Calculated properties

DFT-PBE run on HfWMo2SeTe7 (Pm) finished: density of states within about 0.4 eV of the Fermi energy = 0.351 states/eV per atom
PBE+D3(BJ) run on AgAlSSe (Cc), (010) surface, 12.5 Å thick layer finished: VBM depth below vacuum = 5.78 eV
PET-OMat-S (machine-learned potential) run on LiFeAs (P4/nmm), (100) surface, 5.7 Å thick layer finished: surface energy σ = 1.04 J m⁻²
DFT-r2SCAN run on In2AlP2Sb (P-3m1), (11-20) surface, 7.6 Å thick layer finished: average distance from each atom to its closest neighbor = 2.552 Å, film thickness measured between the outermost atomic centers = 6.680 Å, minimum interatomic distance = 2.379 Å
DFT-PBE run on Li2NbBiO6 (R3), W_Bi, 1-in-4 replacement (remark: doubtful: it includes the strain energy of another functional's geometry) finished: substitution energy E_sub = -5.94 eV
DFT-PBEsol run on NaLiTa2O6 (R3) finished: Hill-averaged shear modulus GH = 81.92 GPa, aggregate Young's modulus Y (VRH) = 201.0 GPa, C11 = 230.2 GPa, C12 = 46.91 GPa, C13 = 77.41 GPa, C33 = 242.8 GPa
DFT-PBEsol run on Li3AgPCl (R3m), (11-20) surface, 14.2 Å film finished: average distance from each atom to its closest neighbor = 2.397 Å, film thickness measured between the outermost atomic centers = 12.70 Å, minimum interatomic distance = 2.355 Å
DFT-PBEsol run on B3AlN4 (P3m1), (11-20) surface, 6.7 Å thick layer finished: electron affinity (EA) = 3.14 eV
DFT-HSE06 run on LiBiI4 (Imma), (110) surface, 12.5 Å film finished: VBM depth below vacuum = 6.93 eV
r2SCAN+rVV10 run on CrTe (Fm-3m), (001) surface, 8.6 Å thick layer (remark: doubtful: it includes the strain energy of another functional's geometry) finished: surface energy σ = 0.53 J m⁻²
DFT-PBEsol run on B3N2P (P3m1), V_B⁰ (next to 3 N), 24-atom supercell finished: density of states within about 0.4 eV of the Fermi energy = 0.186 states/eV per atom
DFT-PBEsol run on ZrGa3 (I4/mmm), (100) surface, 7.7 Å thick layer finished: surface energy σ = 1.72 J m⁻²